Simulation summary

bare ruthenium(0001), trimethylaluminium adsorbed on a full inhibitor layer of acetic acid (bound by AcOH → C2H3O2* + ½ H2; 7.6 per nm²), less one molecule per cell,, in-plane cell area 1.57 nm² | r2SCAN+rVV10 (remark: the inhibitors move aside, over an unknown barrier) | shortest distance from the molecule's Al to an inhibitor's O 1.86 Å | height of the precursor's Al above the undisturbed layer's top heavy atom 1.8 Å | net Bader charge of the adsorbed molecule 0.01 e
amorphous SiO2 with 4.1 OH per nm², trimethylaluminium adsorbed on a full inhibitor layer of acetic acid (bound by AcOH + OH* → C2H3O2* + H2O; 3.4 per nm²), less one molecule per cell,, 1.45 nm² cell | r2SCAN+rVV10 (remark: one patch of a glass that a learned potential made; the slab has a lower form) | shortest distance from the molecule's Al to an inhibitor's O 1.98 Å | height of the precursor's Al above the undisturbed layer's top heavy atom 0.1 Å | net Bader charge of the adsorbed molecule 0.03 e